First-principles data

Compound  Symmetry  Case  Method  Remark  Result  expt.
AlB3O6  C2/m  -  r2SCAN+rVV10  -  density 2.38 g/cm³; energy above competing phases 84 meV/atom; cohesive energy 6.66 eV/atom  -
Ba6Ga10Al2O23(O2)  C2  -  r2SCAN meta-GGA  -  density 4.94 g/cm³; energy above competing phases 29 meV/atom; cohesive energy 5.27 eV/atom  -
Be2GaGeSiN5  P21  -  r2SCAN meta-GGA  -  electronic permittivity by r2SCAN 4.73  -
thorutite (thorium titanate)  -  (110) face  r2SCAN meta-GGA  -  surface energy 0.85 J/m2  -
Ni7Si  Fm-3m  -  DFT (PBEsol)  -  shear modulus 99 GPa; Young's modulus 261 GPa  -
tetragonal lead tetroxide (Pb₃O₄)  P4̄2₁c, no. 114  -  r2SCAN meta-GGA  -  bulk modulus 34 GPa  -
monoclinic TiAlPrBaO₆  P2₁/m, no. 11  Na interstitial  the study of a defect (r2SCAN, against HSE06's band edges, with one trapped carrier's self-interaction removed)  -  defect's formation energy in mid-gap, under the growth that favours it 3.11 eV; mid-gap cost of interstitial Na from its element 3.11 eV  -
orthorhombic IrOsTa  Pnma, no. 62  (010) face  r2SCAN meta-GGA  -  work function 4.99 eV  -
cubic Co₄Ge  P2₁3, no. 198  -  r2SCAN meta-GGA  -  volume 11.5 Å³/atom  -
Be13C5N2  Amm2  -  r2SCAN meta-GGA  -  volume 7.0 Å³/atom  -
orthorhombic Hg₄TeS₃  Pmn2₁, no. 31  -  r2SCAN+rVV10  -  density 7.70 g/cm³; energy above competing phases 46 meV/atom; cohesive energy 2.01 eV/atom  -
Na4Zn3Se5  Pnma  As on Se's site  r2SCAN, against HSE06's band edges  -  defect's donor level, below the conduction-band bottom 2.00 eV; defect's deepest level, from the nearer band edge 1.03 eV; defect's acceptor level, above the valence-band top 1.03 eV; defect's classical barrier to capture 0.33 eV  -
hexagonal MnCsSe₂  P6₂22, no. 180  -  HSE06 hybrid DFT  -  calculated least direct gap 0.71 eV  -
Sr3PbSe4  Pm-3m  carriers: holes  HSE06 with spin-orbit coupling where it matters, at 300 K  -  density-of-states mass of the holes in HSE06 0.13 mₑ  -
HfRuSb  F-43m  (331) surface  r2SCAN meta-GGA  -  surface energy 1.57 J/m2  -
monoclinic GaZn₃RbS₅  C2/c, no. 15  -  r2SCAN meta-GGA  -  net moment 0.00 μB/atom  -
monoclinic TaAlO₃  Cm, no. 8  (112̄) face  r2SCAN meta-GGA  may be polar  surface energy 2.01 J/m2  -
tetragonal Ir₃Ni  I4/mmm, no. 139  -  r2SCAN meta-GGA  -  largest atomic moment 0.75 μB; magnetisation 0.28 T; size of the spin polarisation at Fermi level 20 %; lead of parallel spins over the best other order 16 meV per magnetic atom  -
rock-salt ZrN  Fm-3m  -  r2SCAN meta-GGA  -  shear modulus 158 GPa; Young's modulus 396 GPa  shear modulus = 160 GPa, Young's modulus = 500 GPa (cubic)
orthorhombic KAsTeO₆  Imma, no. 74  -  r2SCAN meta-GGA  -  volume 12.9 Å³/atom  -
tetragonal potassium tetrasilicate (K₂Si₄O₉)  I4̄, no. 82  -  HSE06 hybrid DFT  -  calculated band gap 5.81 eV  -
orthorhombic Ti₆Mg₄O₄N₅  Cmmm, no. 65  -  r2SCAN meta-GGA  -  energy of formation -2.22 eV/atom  -
monoclinic GaZn₂RbS₄  C2/c, no. 15  -  r2SCAN meta-GGA  -  bulk modulus 44 GPa  -
trigonal BaCHF₂  P3̄, no. 147  -  HSE06 hybrid DFT  -  calculated band gap 4.99 eV  -